DFT results

When a La substitutional on Ca in Sr2CaCu2 (P4/mbm, tetragonal) (1/6 substitution) is calculated with WC (remark: doubtful: it includes the strain energy of another functional's geometry), the substitution energy E_sub is 0.39 eV. We ran AM05 on a La substitutional on Sr in tetragonal Sr2CoMoO6 (1/6 substitution) (remark: not the ground state; doubtful: it includes the strain energy of another functional's geometry) and found that its substitution energy E_sub is -1.35 eV. We ran r²SCAN+SOC on a Sb substitutional on Te in Ag5PO4Te (P4/nmm, tetragonal) (1/4 substitution) and found that its substitution energy E_sub is 0.65 eV. When a Hf substitutional on Nb in cation-ordered rock-salt Li3NbO4 (1/4 substitution) is calculated with DFT (LDA) (remark: doubtful: it includes the strain energy of another functional's geometry), the substitution energy E_sub is 0.92 eV. When Ga substituting for Si (next to 1 Ge, 4 Si and 5 W) in WGeSi (P4mm) (1 in 16) is calculated with DFT-PBEsol, the substitution energy E_sub is 0.54 eV. When a P substitutional on O in Sr3CaIrO6 (R-3c, rhombohedral) (1/24 substitution) is calculated with DFT-r2SCAN, the substitution energy E_sub is 5.01 eV. When a Ni substitutional on Pd (site 2 of 5) in MnPd11 (Immm, orthorhombic) (1/33 substitution) is calculated with DFT-PBEsol (remark: not the ground state), the substitution energy E_sub is 0.22 eV. When a Hg substitutional on Au (site 2 of 5) in Au12Ag3Al (P4/mmm, tetragonal) (1/24 substitution) is calculated with DFT-r2SCAN, the substitution energy E_sub is 0.70 eV. We ran DFT-r2SCAN on a P substitutional on Te (site 1 of 2) in ordered Cd0.8Hg0.2S0.6Te0.4 (Cm, monoclinic) (1/6 substitution) and found that its substitution energy E_sub is 1.30 eV. When a Na substitutional on Cu in cuprite (Cu2O) (1/16 substitution) is calculated with r²SCAN+SOC, the substitution energy E_sub is -1.30 eV. When a Ti substitutional on Cr in HfCrRuAl (F-43m, cubic) (1/8 substitution) is calculated with GAM, the substitution energy E_sub is 0.59 eV. We ran r²SCAN+rVV10 on Cu substituting for Mn in Cu2Sb-type MnAlGe (P4/nmm) (1 in 8) and found that its substitution energy E_sub is 0.87 eV. We ran SG4 on a Sn substitutional on Ge in Ag2GeS3 (Cmc21, orthorhombic) (1/6 substitution) (remark: doubtful: it includes the strain energy of another functional's geometry) and found that its substitution energy E_sub is 0.02 eV. When a Te substitutional on Se in PbSe2 (Pa-3, cubic) (1/16 substitution) is calculated with DFT-PBEsol, the substitution energy E_sub is 0.23 eV. We ran BEEF-vdW on a Co substitutional on Mg in MgVO3 (Cmcm, orthorhombic) (1/6 substitution) (remark: doubtful: it includes the strain energy of another functional's geometry) and found that its substitution energy E_sub is 4.59 eV. When a Zr substitutional on In in 3R-AgInO2 (1/7 substitution) is calculated with rev-vdW-DF2 (remark: doubtful: it includes the strain energy of another functional's geometry), the substitution energy E_sub is -4.78 eV. We ran DFT (LDA) on an Al substitutional on Ge (site 2 of 4) in Sn3Ge4S3Se4 (Cm, monoclinic) (1/12 substitution) (remark: doubtful: it includes the strain energy of another functional's geometry) and found that its substitution energy E_sub is -0.44 eV. When I substituting for Br in vacancy-ordered double perovskite Cs2TeBr6 (Fm-3m) (1 in 24) is calculated with DFT-HSE06, the substitution energy E_sub is 0.40 eV. When a Zr substitutional on Lu in LuCuPbSe3 (Cmcm, orthorhombic) (1/6 substitution) is calculated with PET-OMat-S (machine-learned potential), the substitution energy E_sub is 1.31 eV. We ran MACE-MPA-0 (machine-learned potential) on Sn substituting for Ga in LaRh2GaGe (I4mm) (1 in 5) and found that its substitution energy E_sub is 0.39 eV. When a Ca substitutional on Sr (site 1 of 2) in Sr8Sb5Te (I-4, tetragonal) (1/16 substitution) is calculated with DFT (LDA) (remark: doubtful: it includes the strain energy of another functional's geometry), the substitution energy E_sub is 0.18 eV. When Al substituting for In in Zr2InN (P63/mmc) (1 in 8) is calculated with DFT-r2SCAN, the substitution energy E_sub is 0.16 eV. When a Zn substitutional on Cd in CsMg2Cd2As3 (Pmmm, orthorhombic) (1/8 substitution) is calculated with DFT-r2SCAN, the substitution energy E_sub is -0.10 eV. We ran r²SCAN+rVV10 on S substituting for Cl (site 1 of 2) in Cs4AuHCl2 (P2/m) (1 in 8) (remark: doubtful: it includes the strain energy of another functional's geometry) and found that its substitution energy E_sub is 3.29 eV. When a Sn substitutional on Al in La3TiAlS7 (P63, hexagonal) (1/4 substitution) is calculated with DFT-HSE06, the substitution energy E_sub is 2.89 eV. We ran DFT-r2SCAN on Sb substituting for Se in Ag2CdSiS3Se (Cm) (1 in 4) and found that its substitution energy E_sub is 1.83 eV. When an As substitutional on C in YAlCO (R-3m, rhombohedral) (1/8 substitution) is calculated with DFT-HSE06 (remark: doubtful: it includes the strain energy of another functional's geometry), the substitution energy E_sub is -0.53 eV. We ran DFT (LDA) on a Si substitutional on Ga (site 1 of 2) in Ga4Al2P3As3 (P-4m2, tetragonal) (1/16 substitution) (remark: doubtful: it includes the strain energy of another functional's geometry) and found that its substitution energy E_sub is 1.29 eV. When a Sn substitutional on Cu (site 2 of 3) in Sr4Cu3Ga (Pmm2, orthorhombic) (1/12 substitution) is calculated with DFT-r2SCAN, the substitution energy E_sub is -1.46 eV. We ran r²SCAN+rVV10 on a Cd substitutional on Mn in MnFeSn4 (I422, tetragonal) (1/4 substitution) and found that its substitution energy E_sub is 1.22 eV. We ran DFT-HSE06 on an Al substitutional on Si (site 1 of 4) in Ge5Si4C (Imm2, orthorhombic) (1/20 substitution) (remark: doubtful: it includes the strain energy of another functional's geometry) and found that its substitution energy E_sub is -0.19 eV. When a Ge substitutional on Co in L12 TiCo3 (Pm-3m, cubic) (1/24 substitution) is calculated with DFT-PBEsol (remark: doubtful), the substitution energy E_sub is -1.30 eV.